With DFT (r2SCAN), we obtain for IrYAs (I4_1md, #109) a mean density of states in a window of roughly ±0.4 eV centred on E_F of 0.460 states/eV per atom. With DFT-PBEsol, we obtain for AlInNAs (P3m1, #156) a mean density of states in a window of roughly ±0.4 eV centred on E_F of 0.106 states/eV per atom.